Simulation summary

Zn(0001) on RuB2(210) (ruthenium diboride structure) by r2SCAN+rVV10 => work of separation 2.35 J/m², contact angle 0 degrees, spacing 1.22 Å
film of Nb₃Se₄(10-10) (P6₃/m) on Ag₂BaSnSe₄(001) (I222) by r2SCAN+rVV10 (remark: this method failed a lab check: work of separation) => work of separation 1.01 J/m²
Fm-3m ZrO2(111) on Pnnm RuAs2(010) by r2SCAN+rVV10 => work of separation 0.67 J/m², shortest distance across 2.25 Å, interface dipole 0.01 eV
film of NbSb₂(001) (C2/m) on SrZnO₂(100) (Pnma) by r2SCAN+rVV10 (remark: this method failed a lab check: work of separation) => work of separation 1.44 J/m²
film of KBr(100) (Fm-3m) on Te(10-10) (P3₁21) by r2SCAN+rVV10 => work of separation 0.21 J/m², shortest distance across 3.49 Å, interface dipole -0.45 eV
film of SiO₂(001) (P4₁2₁2) on SnO₂(100) (P4₂/mnm) by r2SCAN+rVV10 => work of separation 2.05 J/m², shortest distance across 1.67 Å, interface dipole 3.73 eV
P63/mmc Ru(10-10) on I4/mmm Ba2ZrO4(001) by r2SCAN+rVV10 (remark: this method failed a lab check: work of separation) => work of separation 1.74 J/m²
film of MoTe₂(001) (P2₁/m) on Y₆WO₁₂(11-20) (R-3) by r2SCAN+rVV10 (remark: this method failed a lab check: work of separation) => work of separation 0.51 J/m²
film of AuSn(10-11) (P6₃/mmc) on SrHg(110) (Pm-3m) by r2SCAN+rVV10 => work of separation 1.79 J/m², shortest distance across 2.67 Å, contact potential 1.69 eV
film of Cu₁₅Si₄(100) (I-43d) on HfRu(100) (Pm-3m) by r2SCAN+rVV10 => work of separation 3.92 J/m², shortest distance across 2.35 Å, contact potential 0.71 eV
film of Nb₅N₆(0001) (P6₃/mcm) on TiO₂(101) (P4₂/mnm) by r2SCAN+rVV10 (remark: this method failed a lab check: work of separation) => work of separation 2.33 J/m²
film of Sr₄P₂O(001) (I4/mmm) on SrY₂O₄(001) (Pnma) by r2SCAN+rVV10 => work of separation 0.84 J/m², shortest distance across 2.48 Å, interface dipole 0.03 eV